Simulation summary

Co-Ni-Cu compound CoNiCu3 (R3m), (11-20)-oriented surface, 5.0-Å-thick slab / r²SCAN+rVV10 / net spin moment 0.51 Bohr magnetons per atom
CuC4N2H4Cl2 (C2/m), atomically thin sheet, 2 layers thick / HISS / net spin moment 0.08 Bohr magnetons per atom
K2MnI2Cl4 (I4/mmm) / N12 / net spin moment 0.33 Bohr magnetons per atom
ZrCo2Ni4 (I4/mmm), (101) surface, 3.7 Å film / BEEF-vdW / net spin moment 0.59 Bohr magnetons per atom